Simulation summary

Formula & Symmetry & System & Theory & Remark & Result \\
\hline
clean (001) surface of monoclinic ZrO2 & - & ordered monolayer of the carboxylic acid C11H5F17O2 (R-COOH → RCOO* + H*, R = 1H,1H,2H,2H-perfluorodecyl, H* on a surface anion), 1-molecule cell, 1.86 molecules/nm² & rev-vdW-DF2 & includes a rearrangement of the surface & n(gauche) for the tail bonds 0 per cell; mean number of surface anchoring bonds 2 per molecule; mean bonding distance between oxygen in the molecule and zirconium in the surface 2.22 Å \\
splitting of CoH(PF3)3* into co-products CoH(PF3)2* and PF3* on the (0001) face of cobalt & - & - & optB88-vdW//rev-vdW-DF2 & the same calculation in rev-vdW-DF2 missed its lab check & E_a from the adsorbed reactant 0.48 eV \\
a-In–Ga–Zn–O with cation ratio In:Ga:Zn = 4:1:1 & - & O atom (bonded to 2 In and 1 Zn; 2.88 Å from the defect) at an O vacancy holding two H (charge 0; as two H on metals; the missing O was bonded to 4 In; nearest metals In at 2.1 Å, In at 2.2 Å, In at 2.3 Å, In at 2.4 Å and Ga at 3.2 Å) & r2SCAN meta-GGA & such values missed their lab check; a learned potential made the glass & ¹⁷O QCC (C_Q) 3.98 MHz; quadrupole asymmetry parameter η 0.21 \\
amorphous ternary oxide containing indium and zinc in a mole ratio of 2 to 1 & - & In atom (bonded to 4 O; 3.47 Å from the defect) at interstitial H (charge -1; as H on metal; nearest metals In at 1.8 Å, In at 1.8 Å, In at 3.2 Å, In at 3.5 Å and In at 3.6 Å) & LAK on r²SCAN geometries & such values missed their lab check, which had only other elements; a learned potential made the glass; usually not the lowest form at this charge; includes a lasting rearrangement of the glass & ¹¹⁵In NMR quadrupolar coupling parameter C_Q 233 MHz \\
α-germanium & - & N_Ge-C_Ge complex, at the measured lattice, charge 0, spin 1/2, about C3v symmetry, nucleus: Ge with 4 Ge at 2.44 to 2.47 Å, 3.54 Å from the atom with the most spin, mean of 3 alike & PBEsol on HSE06 geometries & - & local spin population from Voronoi analysis 0.033 electrons \\
Si–O scission in SiF3–OAl(OH)3⁻ by HF2⁻ in aqueous solution (cluster model for Al-bearing silicate) & - & 3 added explicit waters, c(etchant) = 1 mol/L, associative path instead of the lowest path located & LC-ωPBE-D3(BJ)/SMD//B3LYP-D4 & this method missed its lab check; continuum solvation is poor at so high a charge; the metal has fewer neighbors than in many solids, so may react far more easily than its film; the metal may hold too few waters; forms with a further bridge, which can be much lower, were left out & Gibbs free energy of activation ΔG‡ at 25 °C for the greatest climb from the reactants or any previously reached minimum 51.5 kJ mol⁻¹ \\
carbon & Fd-3m & Os_C defect, charge +1, spin 1/2, about D2d symmetry, nucleus: C with 4 C at 1.53 to 1.54 Å, 5.05 Å from the atom with the most spin, mean of 4 alike & DD-PBE0 on HSE06 geometries & - & isotropic ¹³C hyperfine coupling constant 2.34 MHz; ¹³C anisotropic hyperfine parameter b (A∥ = a + 2b) 0.43 MHz; local spin population from Voronoi analysis 0.003 electrons \\
zinc substituting for aluminum near the interface of amorphous Al2O3 on amorphous InGa3Zn2O8 & - & 2.0 Å from interface 2 in a-Al2O3, coordinated by 4 O & HISS & one site in one model; shallow levels aren't counted & most stable defect charge state with the Fermi energy at the amorphous InGa3Zn2O8 valence-band edge 1 e; q at E_F = E_CBM of amorphous InGa3Zn2O8 -1 e \\
aqueous [WO3(C2H3NO2)]²⁻ & - & distorted trigonal bipyramidal, singlet, ligand bound by 1 O on N and 1 carbonyl O; ligand, in any protonation state: acetohydroxamate & ωB97M-V/SMD//B3LYP-D4 with no outer waters & - & Wiberg bond order from W to the ligand's O on N 0.61; Wiberg bond order from tungsten to the ligand's carbonyl O 0.39; smallest W–O(oxo) WBI 1.40; largest W=O Wiberg bond index 1.41 \\
the reaction Si3H8* → SiH3SiHSiH3* + H* on Si-terminated tetragonal WSi2(112) precovered with 12.9 O per nm² & - & 1.24 nm² cell & harmonic transition-state theory on rev-vdW-DF2 & this method missed its lab check on clean surfaces' barriers; the surface itself rearranges; may include a further rebuilding of the surface & log10 of the reverse rate constant in s⁻¹ at 300 °C, per site at unit coverages -0.4; log10 of the unblocked reaction probability per gas-surface encounter at 300 °C (no blocking by the layer) -9.8 \\
rock-salt magnesium oxide & - & Al_i defect, net charge +1 per defect, number density 1 x 10^20/cm^3, scattering by free charge carriers excluded & HSE06 (partly with r²SCAN force constants) + T-matrix and Boltzmann transport & the same calculation in r2SCAN missed its lab check on dopants that give free carriers; the defect's scattering is probably a little low & average phonon-defect scattering rate at 2 THz 14 ns⁻¹; average phonon-defect scattering rate at 3 THz 140 ns⁻¹; average phonon-defect scattering rate at 4 THz 370 ns⁻¹; average phonon-defect scattering rate at 6 THz 310 ns⁻¹; average phonon-defect scattering rate at 8 THz 310 ns⁻¹; average phonon-defect scattering rate at 12 THz 320 ns⁻¹ \\
amorphous Si3N4 with 4.3 F and 4.3 NH per nm² & - & etch step (*N)2(*NH)SiF + H2O(g) → (*N)(*NH)SiF(OH) + *NH (H2O breaking the Si-N back bond (to *N)), at the Si that starts bonded to F at 1.59, N at 1.69, N at 1.80 and N at 1.84 Å, whose 1.84 Å bond breaks, 1.16 nm² cell & HSE06-D3(BJ)//r²SCAN+rVV10 & r2SCAN+rVV10 missed its lab check on barriers; its edge-sharing tetrahedra may be unusually reactive; one patch of a glass that a learned potential made; one site of one small amorphous model; the surface is metastable, as it has a lower form & activation barrier relative to the adsorbed reactants 1.38 eV; E_TS (relative to separated reactants) 0.76 eV; reverse barrier 2.73 eV \\
4H-silicon carbide & - & Sc_Si-F_C complex, 4H polytype, charge +2, C1 symmetry, atom: the defect's F, with 2 Si and 1 Sc as neighbours & r2SCAN meta-GGA & - & on-site force constant along the stiffest axis (all other atoms fixed) 12.5 eV/Å²; on-site IFC (intermediate axis, other atoms fixed) 4.34 eV/Å²; minimum principal value of the onsite force-constant tensor Φ_ii (all other atoms clamped) 2.94 eV/Å² \\
a-In–Ga–Zn–O with cation ratio In:Ga:Zn = 10:1:1 & - & O atom (neighbours Zn at 2.02 Å (which has 5 O), In at 2.12 Å (6 O), In at 2.12 Å (5 O), In at 2.33 Å (6 O)), pristine, quenched model 5, 1 eV broadening, energies calibrated against the measured ZnO peak & LAK with a full core hole on r²SCAN geometries & such values missed their lab check; a learned potential made the glass & O K-edge absorption onset at a cross section of 0.25 Mb 531.58 eV; spectral centroid E_c of the oxygen K-edge absorption in the range 528 to 548 eV 538.31 eV; position of the 1st of 3 absorption peaks at the O K edge 533.1 eV; photon energy of O K-edge absorption peak 2 of 3 538.0 eV; O K-edge XANES peak position (peak 3 of 3) 544.4 eV \\
adsorbate-free Cu(111) & - & B atom (in BH2; bonded to 2 H, and to 3 Cu of the surface) of the adsorbed product of the step BH3 → BH2* + H*, surface concentration Γ = 1.14 nm⁻² & RPBE ΔSCF on r²SCAN+rVV10 geometries & its lab check passed, but had no case like this; the product may have lower forms & BE(B 1s) relative to the Fermi edge with single-line experimental calibration 188.33 eV \\
cubic Sc2O3 & Ia-3 & Ag on Sc's site, on the 8a site with 6 O neighbours at a mean 2.12 Å & r2SCAN meta-GGA & this charge state isn't settled & silver Bader net charge at a total defect charge of 0 1.21 e \\
β-gallium oxide & C2/m & Zn_Ga-Al_Ga complex, charge 0, spin 1/2, on the Ga site with 4 O at a mean 1.84 Å and the Ga site with 6 O at a mean 2.00 Å, about C1 symmetry, nucleus: Al with 6 O at 1.87 to 1.99 Å, part of the defect, 1.96 Å from the atom with the most spin & r²SCAN on HSE06 geometries & - & aluminum-27 nuclear quadrupole coupling eQV_zz/h 2.45 MHz; local spin population from Voronoi analysis -0.006 electrons \\
the aqueous cleavage of the Ge-Ge bond of Ge(SiH3)2(OH)-GeH3 (a cluster model of SiGe) by OH⁻ & - & 3 further explicit waters, etchant at 1 mol/L, associative path & ωB97M-V/C-PCM//B3LYP-D4 & this method missed its lab check & free energy of the second transition state (Ge–Ge bond breaking) with respect to the isolated reactants at 25 °C 55.5 kJ mol⁻¹ \\
GaAs (F-43m) with Ca on 6.25% of the Ga sites (1.4×10²¹ cm⁻³) & - & periodic array of neutral dopants, at the undoped r2SCAN lattice & r2SCAN meta-GGA & the same calculation in HSE06 missed its lab check & effect of spin-orbit interaction on the optical effective mass m*_opt (pure host, rigid bands, equal hole count) 17 % \\
bare Al(111) substrate & - & ordered monolayer of the phosphonic acid C12H11O3P (R-PO(OH)2 → RPO3H* + ½ H2, R = biphenyl-4-yl), 2-molecule cell, 4.15 molecules/nm² & r²SCAN+rVV10 on rev-vdW-DF2 geometries & not checked against measurements; a thicker slab binds a little more weakly; a proton has passed between the heads, so the equation gives their average form & reaction energy per molecule relative to the uncoated surface and gas-phase molecules (negative = favorable) -3.13 eV \\
a-HfO2/a-In3GaZn2O8 stack & - & Zn atom (bonded to 3 O at 1.82 to 1.93 Å; 3.4 Å from the defect's centre; 1.6 Å into the amorphous In3GaZn2O8 from the interface) at an O vacancy with 2 Al in place of 2 Hf beside it (charge 0; 1.1 Å into the amorphous HfO2 from the interface) in a stack & r²SCAN ΔSCF on HSE06 geometries & atoms' shifts narrowly missed their lab check; one small model of the interface; includes a wider rearrangement of the stack; atoms move off their sites & core-level shift (CLS) of Zn 2p from its mean binding energy inside the pristine (defect-free) amorphous In3GaZn2O8 0.74 eV \\
wurtzite aluminum nitride & - & Li_Al defect, charge -1, spin 1/2, about C3v symmetry, nucleus: Al with 4 N at 1.85 to 1.91 Å, 4.92 Å from the atom with the most spin, mean of 3 alike & DD-PBE0 on HSE06 geometries & the isotropic part lacks core polarization & isotropic component of the aluminum-27 hyperfine interaction 1.22 MHz; ²⁷Al dipolar hyperfine coupling b (A_∥ = a_iso + 2b) 0.62 MHz \\
rutile TiO2 with 1 In for Ti and 1 P for Ti in 16 formula units & - & lowest arrangement found, stress-free, space group Cm, the ideal rutile cell's axes a ≤ b, single domain at 0 K and fixed strain & r²SCAN+rVV10 with PBEsol's Born charges and ε∞ & this method missed its lab check; the cell is polar, so this may be a frozen ferroelectric's response; undoped rutile TiO2 comes out much too soft & orientationally averaged static dielectric constant 208; static k-value in the a direction 239; static relative permittivity along the b axis 239; static permittivity parallel to the c axis 145 \\
molybdenum monocarbide & P-6m2 & vacancy-assisted Ti migration, occupying the Mo lattice site, associated with a missing Mo atom & RPBE on r²SCAN geometries & not checked against measurements; activation energies built on it missed their lab check & activation energy for migration within the (001) plane 2.93 eV; upper bound on the barrier to 3D long-range migration, E_m 3.19 eV; energy of the highest solute–vacancy exchange transition state above the lowest-energy solute–vacancy pair 1.70 eV \\